First-principles data

r2SCAN gives C interstitial at the Σ5 (310)[001] symmetric tilt GB in fcc Cu (one C atom per 0.20 nm² of boundary, pulled along its normal at 0 K with the lateral lattice held, 40-site bicrystal 3.6 Å across at its narrowest with boundaries 12 Å apart) (remark: not checked against measurements) a change in the ideal tensile strength from the clean boundary's of -11.3 %.